Compound; Symmetry; Theory; Effective mass of electrons [m0]
SrMgHfTiO6; Pmm2, No. 25; PBEsol; 0.77